First-principles data

[ωB97M-V//ωB97X-D3(BJ)] the gas-phase dissociative electron attachment e⁻ + SnCl2(NH2)2 → SnCl2(NH2)⁻ + NH2 (remark: not checked against measurements): thermochemical threshold energy at 0 K = -0.36 eV
[HISS] O vacancy occupied by a single H atom in a-In2O3 (remark: a learned potential made the glass; not checked against measurements): standard deviation over sites of the reaction energy per H of filling the vacancy from H2 gas (charge 0 when empty and +1 when filled, Fermi level at the conduction band minimum) = 0.42 eV, standard deviation over sites of the reaction energy per H of filling the vacancy from H2 gas (charge +2 when empty and +1 when filled, Fermi level at the conduction band minimum) = 0.38 eV
[HSE06 + one-dimensional multiphonon theory] 4H-SiC (P63mc), interstitial Co, net spin 2 μB at charge +1 and 1 μB at charge 0, in a metastable form at charge 0 (remark: one charge is never the lowest (negative U); a lower electronic state was found; the carrier changes its orbital on the way; one vibration describes it poorly; other routes probably dominate; such values missed their lab check badly, and real capture can be far faster): direct multiphonon capture cross-section at 300 K (electron capture at charge +1) = 8.4e-15 cm², direct multiphonon capture cross-section at 150 K (electron capture at charge +1) = 9.8e-15 cm², direct multiphonon capture cross-section at 450 K (electron capture at charge +1) = 6.9e-15 cm², direct multiphonon capture coefficient at 300 K (electron capture at charge +1) = 1.7e-07 cm³/s, activation energy of the capture cross-section near 300 K (electron capture at charge +1) = -0.01 eV
[rev-vdW-DF2] SiH3 adsorbed on Rh(111) already carrying 6.0 Cl adatoms per square nanometre, lateral cell area: 1.01 nm² (remark: a bond is so stretched that an adsorbate may be little more than its pieces; an adsorbed state may be short-lived): net Bader charge on the adsorbate = 0.95 e, work function change on adsorption = -0.02 eV, highest harmonic wavenumber of the adsorbate = 2173 cm-1
[r2SCAN+rVV10] wurtzite AlN with Sc on 16.7% of the cation sites, (0001) film at -3% biaxial strain, one quasi-random Al40Sc8N48 cell, uniform polarization reversal through the layered hexagonal structure: volume per cation site (at the transition state) = 19.05 Å³, c/a ratio (at the transition state) = 1.499, calculated band gap (at the transition state) = 2.59 eV
[DFT (r2SCAN)] rock-salt magnesia, vacancy-H pair (v_Mg–H_i), in the q = -1 charge state (remark: such values missed their lab check): initial-state O 1s binding-energy shift from the perfect crystal (one atom 1.5 Å from the defect's centre) = 1.50 eV, initial-state O 1s binding-energy shift from the perfect crystal (mean over 4 atoms 2.3 Å from the defect's centre) = -1.05 eV, initial-state O 1s binding-energy shift from the perfect crystal (one atom 2.7 Å from the defect's centre) = -1.22 eV
[RPBE-D3//r2SCAN+rVV10] Mo(CO)6 on fluorinated monoclinic ZrO2(-111) with 18.0 F/nm², molecular adsorption, coverage 0.75 nm⁻² (remark: not checked against measurements; the surface is metastable, as it has a lower form; a bond of the surface opens): adsorption energy (negative if bound) = -0.35 eV
[LAK on r2SCAN geometries] InGaZnO4 in the amorphous state, Ga atom (bonded to 5 O; 3.93 Å from the defect) at an O vacancy (charge 0; the missing O was bonded to 2 In and 1 Zn; nearest metals Zn at 1.7 Å, In at 1.8 Å, In at 2.2 Å, Zn at 2.7 Å and Zn at 3.1 Å) (remark: such values missed their lab check; a learned potential made the glass): quadrupole coupling C_Q of ⁷¹Ga = -16.1 MHz
[optB88-vdW//rev-vdW-DF2] elementary step Ni(CH2CHCH2)* → Ni(CH2CHCH)* + H* on NiAl(110) (Al/Ni termination, Al(CH3) precoverage 6.4 nm⁻²), lateral cell area: 0.94 nm² (remark: the same calculation in rev-vdW-DF2 missed its lab check on clean surfaces' barriers; the layer rearranges into a higher form than its reference, and a lower one may exist; an adsorbed state may be short-lived): reverse activation barrier from the separately adsorbed products = 0.13 eV
[r2SCAN+rVV10] a free-standing (100) film of 8 cation layers cut from anatase (I41/amd) TiO2, 2×1 cell, with 4 × (O replaced by NH) on each face per 72 Å² cell (remark: not checked against measurements): spacing between cation layers 1 and 2 (counted from the surface, mean of both faces) = 1.704 Å, spacing between cation layers 2 and 3 (counted from the surface, mean of both faces) = 1.998 Å, spacing between cation layers 3 and 4 (counted from the surface, mean of both faces) = 1.820 Å, spacing between cation layers 4 and 5 (counted from the surface, mean of both faces) = 1.956 Å
[B3LYP-D4/C-PCM] Si-O bond breaking by NH2O⁻(aq) in SiO2 modeled as a Si(OH)3-OSiH3 cluster, 3 additional explicit water molecules, 1 M etchant, associative mechanism (remark: this method missed its lab check): Gibbs energy rise at 25 °C (between the two points that set ωB97M-V's barrier) = 79.4 kJ/mol
[HSE06+rVV10 on r2SCAN+rVV10 geometries] one Ru atom on free-standing monolayer 1H-WSe2 with one W vacancy (remark: not checked against measurements; the saddle is unconfirmed; a trap on the path costs more to leave; from below, a trap on the path costs more to leave; leaving the opening costs more): barrier to pass through the sheet from where it lands (from above) = 0.36 eV, barrier to pass through the sheet from where it lands (from below) = 0.36 eV